Crystal  Space group  Case  Theory  Remark  Result
Zn3HgCd3Se7  R3m  -  Stillinger-Weber (force field)  -  bulk modulus 59 GPa
antiperovskite Mn3CuN  Pm-3m  -  PBEsol+DMFT  not the ground state  largest lasting moment of a d shell in the paramagnet 3.336 μB; largest instantaneous moment of a d shell 3.545 μB
SrBa2O3  Cmcm  -  HSE06 hybrid DFT  -  computed smallest direct gap 4.067 eV
Ge2Sn2Si3C  Amm2  -  r2SCAN meta-GGA  -  mean distance from Sn to its 2 nearest neighbours 2.421 Å
GaNi2Y2  Immm  +0.75% isotropic strain within the (001) plane  HSE06 hybrid DFT  -  lowest optical phonon at the zone centre (negative if imaginary) 124.5 cm⁻¹
VMoHfN3  Imm2  -  DFT-LDA  doubtful: it includes the strain energy of another functional's geometry  formation energy -1.57 eV per atom
Ir3CoTi2  R-3m  -  r2SCAN meta-GGA  -  density of states within about 0.2 eV of the Fermi level 1.262 states/eV per atom; shear modulus (Hill average) 121.4 GPa; Young's modulus (Hill average) 315.3 GPa; elastic constant C11 462.3 GPa; elastic constant C12 194.6 GPa; elastic constant C13 149.1 GPa
InAg4Au  P3m1  -  r2SCAN meta-GGA  -  resistivity from phonons at 300 K (in the basal plane) 6.130 μΩ cm; resistivity from phonons at 300 K (along c) 6.508 μΩ cm; electron-phonon coupling constant λ 0.300; electrons' mean free path at 300 K 18.02 nm
HgZnAgI5  P1  -  r²SCAN+D3(BJ)-ATM  -  hole mass (harmonic mean over directions) 0.824 m_e
AlGaZn2Ce  Imm2  -  DFT (PBEsol)  -  density 6.662 g/cm³; mean distance to the nearest neighbour 2.592 Å; lattice constant a 4.145 Å; lattice constant b 4.145 Å; lattice constant c 10.67 Å; mean distance from the Ce site to its 16 nearest neighbours 3.273 Å
GaIn2AsP2  I-4m2  -  HSE06 hybrid DFT  -  formation energy -0.37 eV per atom
GaAl6Sb3As4  R3m  -  DFT (PBEsol)  -  volume 25.6 Å³ per atom
Ga2MgSc3  P4/mmm  -  DFT (PBEsol)  -  volume 19.4 Å³ per atom
Cs2PdH6  Fm-3m  -  WC  -  hole mass (harmonic mean over directions) 1.901 m_e
CaSr2Te3  P-3m1  -  r2SCAN meta-GGA  -  mean electron effective mass 0.36 electron masses
TlCaSeI  R3m  -  r2SCAN meta-GGA  -  mean electron effective mass 1.27 electron masses